First-principles data

Q: What does r2SCAN+rVV10 give for ordered Ba0.5Sr0.5Te (P4/mmm)?
A: The average on-site harmonic force constant for barium is 73 N/m, the average on-site harmonic force constant for strontium is 47 N/m and the average on-site harmonic force constant for tellurium is 60 N/m.

Q: What does r2SCAN with spin–orbit coupling give for electrons in SnSO4 (Pnma)?
A: The maximum PF/τ at 300 K is 9.7 ×10¹⁰ W/(m K² s), the maximum PF/τ at 600 K is 28 ×10¹⁰ W/(m K² s) and the maximum PF/τ at 900 K is 42 ×10¹⁰ W/(m K² s).

Q: What does DFT-r2SCAN give for La6NiGe2S14 (P3) (at 300 K)?
A: The a-axis κ_ph within one 100 nm crystallite is 0.98 W m-1 K-1, the b-axis lattice thermal conductivity of a single 100 nm grain is 0.98 W m-1 K-1 and the single-grain lattice thermal conductivity κ_l (c axis, 100 nm grain) is 1.3 W m-1 K-1.

Task: estimate the r2SCAN+rVV10 result for titanium oxyfluoride (C2221) (at 600 K).
Answer: a-axis κ_ph within one 100 nm crystallite 2.5 W m-1 K-1, b-axis lattice thermal conductivity of a single 100 nm grain 1.5 W m-1 K-1 and single-grain lattice thermal conductivity κ_l (c axis, 100 nm grain) 3.9 W m-1 K-1

Task: estimate the HSE06 with spin–orbit coupling result for n-type conduction in TiMo2Se4S2 (P3m1).
Answer: thermopower at 600 K for a doping level of 1e+18 cm⁻³ -1 μV K⁻¹, thermopower at 600 K for a doping level of 1e+19 cm⁻³ -8 μV K⁻¹, thermopower at 600 K for a doping level of 1e+20 cm⁻³ -71 μV K⁻¹ and thermopower at 600 K for a doping level of 1e+21 cm⁻³ -115 μV K⁻¹

Q: What does r2SCAN+U give for Sr6FeIr2O12 (C2/m) (at 300 K) (remark: metallic, and in good metals electrons carry most of the heat; the lattice part leaves out scattering by electrons, so may be too high)?
A: The a-axis κ_ph within one 100 nm crystallite is 1.9 W m-1 K-1, the b-axis lattice thermal conductivity of a single 100 nm grain is 2.6 W m-1 K-1 and the single-grain lattice thermal conductivity κ_l (c axis, 100 nm grain) is 2.0 W m-1 K-1.

Task: estimate the DFT-r2SCAN result for monoclinic Lu2O3 (C2/m).
Answer: maximum phonon frequency 650 1/cm, highest LO phonon frequency at Γ 643 1/cm, average phonon wavenumber 308 1/cm, Debye temperature from the mean lattice vibrational frequency 590 K, widest phononic band gap 0 1/cm and zero-point energy (ZPE) 57.2 meV per atom
When Lu2O3 (Mn2O3 type, Ia-3) is measured, the Debye temperature is 376.1 K (polycrystal, 293 K, from elastic constants, 96% dense).

Task: estimate the DFT-r2SCAN result for B20 manganese monosilicide.
Answer: phonon free energy F_ph(50 K) 51 meV per atom, phonon free energy F_ph(100 K) 49 meV per atom, phonon free energy F_ph(200 K) 40 meV per atom, phonon free energy F_ph(298 K) 22 meV per atom, phonon free energy F_ph(600 K) -73 meV per atom and phonon free energy F_ph(1000 K) -257 meV per atom

Task: estimate the r2SCAN+U result for CaNiP2O7 (P-1).
Answer: root-mean-square displacement of Ca along one axis at 298 K 0.097 Å, root-mean-square displacement of Ni along one axis at 298 K 0.077 Å, root-mean-square displacement of P along one axis at 298 K 0.069 Å and root-mean-square displacement of O along one axis at 298 K 0.089 Å

Q: What does DFT-r2SCAN give for the selenium 3d core state in Ta2Se3 (P21/m) (reference: 2H-NbSe2, in space group 194)?
A: The E_B referred to the Fermi level is 54.32 eV, the core-level shift is 1.22 eV, the initial-state BE shift is 1.00 eV and the final-state screening contribution to the chemical shift is 0.22 eV.

Q: What does r2SCAN with spin–orbit coupling give for Hg2GeSiP4 (I-4) (remark: The undoped crystal's own electrons and holes change the coefficient by 10 μV/K or more up to 10¹⁸ per cm³ at 900 K, and the second set's often at heavier doping and lower temperature too. Those values hang on the gap, and on giving electrons and holes the same relaxation time. r2SCAN usually makes a gap too narrow. HSE06 gives these bands a gap of 1.43 eV)?
A: The ratio of electrical conductivity to relaxation time at 600 K without doping is 0.00023 ×10¹⁸ per Ω m s and the ratio of electrical conductivity to relaxation time at 900 K without doping is 0.013 ×10¹⁸ per Ω m s.

Task: estimate the DFT-r2SCAN result for ordered Hf0.25Zr0.75O2 (I-42m).
Answer: hole polaron coupling constant α 3.9 and Fröhlich coupling constant α_e 2.6

Task: estimate the DFT-r2SCAN result for Cu2ZnO4 (I41/a) (at 600 K).
Answer: median heat-carrier MFP 23 nm, median speed of heat-carrying phonons 3.0 km/s and median phonon scattering time for heat-carrying modes 5.6 ps

Task: estimate the r2SCAN+U result for CsCrP2O7 (P21/c).
Answer: constant-volume specific heat (Cv, 298 K) 0.503 J/g·K

Q: What does r2SCAN+U give for Sr2Ni(SeO3)2Cl2 (P21/c)?
A: The maximum phonon frequency is 853 1/cm, the highest LO phonon frequency at Γ is 853 1/cm, the average phonon wavenumber is 294 1/cm, the Debye temperature from the mean lattice vibrational frequency is 565 K, the widest phononic band gap is 142 1/cm and the zero-point energy (ZPE) is 54.7 meV per atom.

Task: estimate the DFT-r2SCAN result for RuIrO4 (I41md).
Answer: root-mean-square displacement of Ru along one axis at 0 K 0.027 Å, root-mean-square displacement of Ir along one axis at 0 K 0.023 Å and root-mean-square displacement of O along one axis at 0 K 0.048 Å